First-principles data

Q: What does r2SCAN meta-GGA give for a (110) thin film of MnAu2Zn (about 9 Å thick, with Ag for the outermost Au)?
A: The density of states within about 0.2 eV of the Fermi level is 0.361 states/eV per atom and the largest spin moment on one atom is 4.467 μB.

Task: estimate the N12 result for the (001) face of Y3Sc2 (space group C2/c) (8.3 Å film).
Answer: density of states within about 0.2 eV of the Fermi level 2.137 states/eV per atom